{"compound": "(11-20) HfZnN2 surface", "space_group": "P3m1", "method": "r2SCAN+rVV10", "surface energy [J/m²]": 1.98}
{"compound": "(101) ordered Ag2Mg0.875Hg0.125GeO4 surface", "space_group": "I-4", "method": "r2SCAN meta-GGA", "surface energy [J/m²]": 0.77}
{"compound": "(111) Pd3CoSi8 surface", "space_group": "Pm-3m", "system": "no spin", "method": "r2SCAN meta-GGA", "surface energy [J/m²]": 0.97}
{"compound": "itsiite (CaBa2Si4B2O14)", "system": "(001) surface", "method": "r2SCAN meta-GGA", "remark": "may be polar", "surface energy [J/m²]": 1.24}
{"compound": "TiNbTe4", "space_group": "P2/m", "system": "(001) surface", "method": "r2SCAN+rVV10", "surface energy [J/m²]": 0.20}
{"compound": "(001) BiNi2S surface", "space_group": "Pmma", "system": "no spin", "method": "r2SCAN meta-GGA", "surface energy [J/m²]": 0.09}
{"compound": "(11-1) CdAg4Ge2S7 surface", "space_group": "Cc", "method": "r2SCAN meta-GGA", "surface energy [J/m²]": 0.29}
{"compound": "(211) Al16Co7Ti6 surface", "space_group": "Fm-3m", "method": "r2SCAN meta-GGA", "surface energy [J/m²]": 2.14}
{"compound": "(20-21) TiNi3-type Pd3Th surface", "method": "r2SCAN meta-GGA", "surface energy [J/m²]": 1.53}
{"compound": "TlPaO3", "space_group": "Pm-3m", "system": "(100) surface", "method": "r2SCAN meta-GGA", "surface energy [J/m²]": 0.78}
{"compound": "(10-10) Pt3Pa surface", "space_group": "P63/mmc", "method": "r2SCAN meta-GGA", "surface energy [J/m²]": 1.61}
{"compound": "(02-21) ScLuO2 surface", "space_group": "R-3m", "method": "r2SCAN+rVV10", "surface energy [J/m²]": 1.43}
{"compound": "(2-1-12) Hf6CN2 surface", "space_group": "P-31m", "method": "GGA-PBEsol", "surface energy [J/m²]": 2.12}
{"compound": "(0001) Ir2CaO6 surface", "space_group": "P-31m", "method": "r2SCAN meta-GGA", "surface energy [J/m²]": 0.88}
{"compound": "(001) NbAl7Cu8O16 surface", "space_group": "R-3m", "method": "r2SCAN meta-GGA", "surface energy [J/m²]": 0.77}
{"compound": "Hf4NiGe4", "space_group": "C2/m", "system": "(114) surface, no spin", "method": "r2SCAN meta-GGA", "surface energy [J/m²]": 1.52}
{"compound": "(110) Cr8Fe3MgO16 surface", "space_group": "P-4m2", "method": "r2SCAN meta-GGA", "remark": "may be polar", "surface energy [J/m²]": 1.54}
{"compound": "(101) Ti2Te surface", "space_group": "Pnma", "method": "r2SCAN meta-GGA", "surface energy [J/m²]": 1.01}
{"compound": "RaTi2O5", "space_group": "Pnma", "system": "(011) surface", "method": "r2SCAN meta-GGA", "surface energy [J/m²]": 0.78}
{"compound": "CaNi3Al2", "space_group": "P6/mmm", "system": "(20-21) surface, no spin", "method": "r2SCAN+rVV10", "surface energy [J/m²]": 1.85}
{"compound": "(0001) BiTeCl surface", "space_group": "P63mc", "method": "r2SCAN+rVV10", "surface energy [J/m²]": 0.16}
{"compound": "(310) Ir4Ca3Ge4 surface", "space_group": "I-43m", "method": "r2SCAN meta-GGA", "remark": "perhaps lowered by a distortion", "surface energy [J/m²]": 1.35}
{"compound": "(11-3) Cu5Pd2 surface", "space_group": "C2/c", "method": "r2SCAN meta-GGA", "surface energy [J/m²]": 1.63}
{"compound": "(21-31) Ru3Zr3Ge2B surface", "space_group": "P-62m", "method": "r2SCAN meta-GGA", "surface energy [J/m²]": 2.20}
{"compound": "Ca4Al6O12S", "space_group": "I-43m", "system": "(110) surface", "method": "r2SCAN meta-GGA", "remark": "may be polar", "surface energy [J/m²]": 1.51}
{"compound": "(010) ZnCu2SiSeS3 surface", "space_group": "P1", "method": "r2SCAN meta-GGA", "surface energy [J/m²]": 0.49}
{"compound": "(001) monoclinic NbAlO4 surface", "method": "r2SCAN meta-GGA", "surface energy [J/m²]": 0.59}
{"compound": "(110) Al2InN3 surface", "space_group": "Cmc21", "method": "r2SCAN meta-GGA", "surface energy [J/m²]": 1.94}
{"compound": "(110) HgLa2Sb4 surface", "space_group": "P-4m2", "method": "r2SCAN+rVV10", "surface energy [J/m²]": 0.83}
{"compound": "Ti3Co20B6", "space_group": "Fm-3m", "system": "(111) surface", "method": "r2SCAN meta-GGA", "surface energy [J/m²]": 2.63}
{"compound": "Hf2ZrSi2", "space_group": "P4/mbm", "system": "(110) surface", "method": "r2SCAN meta-GGA", "surface energy [J/m²]": 2.34}
{"compound": "(113) Pd5La2Ge2 surface", "space_group": "P4/mmm", "method": "r2SCAN meta-GGA", "surface energy [J/m²]": 1.13}